Calculated properties

When vanadium(II) sulfide (space group Cm, no. 8) is calculated with r²SCAN, the average V-site bond length (5 nearest neighbors) is 2.354 angstrom.